Calculated properties

Q: What does r2SCAN meta-GGA give for K<sub>2</sub>NaAlP<sub>2</sub> (Ibam, No. 72)?
A: The calculated band gap E<sub>g</sub> is 2.10 eV.

Q: What does DD-r2SCANH with spin-orbit coupling give for MoSBr (F-43m)?
A: The calculated band gap E<sub>g</sub> is 1.89 eV.

Task: estimate the r2SCAN+rVV10 result for LiAgPdI6 (C2/c).
Answer: calculated band gap E<sub>g</sub> 0.00 eV

Q: What does r2SCAN meta-GGA give for YPS (P4/nmm, No. 129)?
A: The E<sub>f</sub> is -1.74 eV atom⁻¹.